Simulation summary

LiZnBeAlSe4 (No. 7) by r2SCAN+rVV10 (remark: no self-trapped carrier was found) → hole self-trapping energy 0.00 eV
Bi16GeSi11O47(O2) (P1) by r2SCAN → hole self-trapping energy 1.49 eV, depth of the self-trapped hole's level 3.05 eV